{"formula": "Si2H6 adsorbed on Si-terminated MnP-type RhSi(011) (axes b < a < c) precovered with 12.6 Si per nm²", "case": "1.58 nm² cell", "xc": "optB88-vdW//rev-vdW-DF2", "remark": "the same calculation in rev-vdW-DF2 missed its lab check on clean surfaces; the search may have missed a lower arrangement of the layer", "Ead (negative = bound) [eV]": -0.53}
{"formula": "SiH4 adsorbed on Si-terminated NiSi2(111) precovered with 1.7 PF3 per nm²", "case": "1.15 nm² cell", "xc": "RPBE//rev-vdW-DF2", "remark": "the same calculation in rev-vdW-DF2 missed its lab check on clean surfaces", "Ead (negative = bound) [eV]": 0.10, "coverage-induced change in adsorption energy from the clean surface (positive if weaker) [eV]": 0.01}
{"formula": "(CH₃)₃CN-precovered Mo(321) (3.0 (CH₃)₃CN per nm²) with adsorbed CH₃", "case": "1.67 nm² cell", "xc": "RPBE//rev-vdW-DF2", "remark": "the same calculation in rev-vdW-DF2 missed its lab check on clean surfaces; the layer has a lower arrangement that the search missed; the search may have missed a lower arrangement of the layer", "Ead (negative = bound) [eV]": -1.89}
{"formula": "AlEt3 adsorbed on bare monoclinic HfO2(001)", "case": "coverage 0.95 per nm², intact", "xc": "RPBE-D3//r2SCAN+rVV10", "remark": "not checked against measurements; counts from the monomer, though the vapour can be largely dimers; the surface is metastable, as it has a lower form; at best metastable, as a reacted form is lower in r2SCAN+rVV10", "energy of adsorption, negative when adsorption is favorable [eV]": -2.04}
{"formula": "ZnEt2 adsorbed on hydroxylated monoclinic ZrO2(-111), with 2.3 terminal OH, 2.3 bridging OH and 2.3 H2O per nm²", "case": "coverage 0.75 per nm², intact", "xc": "r2SCAN+rVV10", "remark": "not checked against measurements", "energy of adsorption, negative when adsorption is favorable [eV]": -1.09}
{"formula": "RuCp2 adsorbed on β-Si3N4(0001) with 6.0 Si-H and 6.0 NH per nm²", "case": "coverage 0.67 per nm², intact", "xc": "RPBE-D3//r2SCAN+rVV10", "remark": "not checked against measurements", "energy of adsorption, negative when adsorption is favorable [eV]": -0.63}
{"formula": "SiH₂Cl₂ adsorbed on a silicon-terminated Mo₃Si(110) slab precovered with 17.7 molybdenum atoms per nm²", "case": "1.35 nm² cell", "xc": "r2SCAN+rVV10//rev-vdW-DF2", "remark": "the same calculation in rev-vdW-DF2 missed its lab check on clean surfaces; an adsorbed state may be short-lived; it may split as it lands", "Ead (negative = bound) [eV]": -1.40}
{"formula": "SiMe3Cl adsorbed on bare α-Al2O3(1-102)", "case": "coverage 0.82 per nm², intact", "xc": "HSE06-D3//r2SCAN+rVV10", "remark": "not checked against measurements; at best metastable, as a reacted form is lower in r2SCAN+rVV10", "energy of adsorption, negative when adsorption is favorable [eV]": -1.06}
{"formula": "AlCl3 adsorbed on Al-terminated RuAl(100) precovered with 13.0 F per nm²", "case": "1.07 nm² cell", "xc": "optB88-vdW//rev-vdW-DF2", "remark": "the same calculation in rev-vdW-DF2 missed its lab check on clean surfaces; the surface itself rearranges; the layer rearranges into a higher form than its reference, and a lower one may exist", "Ead (negative = bound) [eV]": -1.62}
{"formula": "WBr₅ on Si-terminated tetragonal WSi₂(112) with 6.4 preadsorbed Cl atoms per nm²", "case": "1.24 nm² cell", "xc": "RPBE//rev-vdW-DF2", "remark": "the same calculation in rev-vdW-DF2 missed its lab check on clean surfaces; the surface itself rearranges; the layer rearranges into a higher form than its reference, and a lower one may exist; the layer has a lower arrangement that the search missed; may include a further rebuilding of the surface", "Ead (negative = bound) [eV]": 0.96}
{"formula": "PH3 adsorbed on bare rutile GeO2(110)", "case": "coverage 0.93 per nm², intact", "xc": "rev-vdW-DF2//r2SCAN+rVV10", "remark": "not checked against measurements; depends on the slab's thickness", "energy of adsorption, negative when adsorption is favorable [eV]": -1.03}
{"formula": "Rh(hfac)(CO)2 adsorbed on Rh(211) precovered with 1.1 hfac per nm²", "case": "1.78 nm² cell, hfac: hexafluoroacetylacetonate", "xc": "rev-vdW-DF2", "remark": "this method missed its lab check on clean surfaces", "Ead (negative = bound) [eV]": -3.35}
{"formula": "N₂H₄ on the unpassivated (101̄0) face of wurtzite ZnO", "case": "coverage 0.75 per nm², intact", "xc": "RPBE-D3//r2SCAN+rVV10", "energy of adsorption, negative when adsorption is favorable [eV]": -1.91}
{"formula": "Al(CH₃)₂Cl adsorbed on the mixed aluminum/nickel-terminated (110) face of NiAl already covered with 7.5 CH₃ species per square nanometer", "case": "0.94 nm² cell", "xc": "RPBE//rev-vdW-DF2", "remark": "the same calculation in rev-vdW-DF2 missed its lab check on clean surfaces; an adsorbed state may be short-lived; the layer has a lower arrangement that the search missed", "Ead (negative = bound) [eV]": 0.25}
{"formula": "W(NtBu)2(NMe2)2 adsorbed on hydroxylated rutile SnO2(110), with 4.7 terminal OH and 4.7 bridging OH per nm²", "case": "coverage 0.58 per nm², intact", "xc": "HSE06-D3//r2SCAN+rVV10", "remark": "not checked against measurements; the gap nearly closes, so it's sensitive to the cell and method; depends on the slab's thickness; at best metastable, as a reacted form is lower in r2SCAN+rVV10", "energy of adsorption, negative when adsorption is favorable [eV]": -1.00}
{"formula": "SiF₄ adsorbed on a silicon-terminated NbSi₂(101̄2) slab precovered with 5.2 chlorine atoms per nm²", "case": "1.53 nm² cell", "xc": "optB88-vdW//rev-vdW-DF2", "remark": "the same calculation in rev-vdW-DF2 missed its lab check on clean surfaces", "Ead (negative = bound) [eV]": -0.34, "coverage-induced change in adsorption energy from the clean surface (positive if weaker) [eV]": -0.04}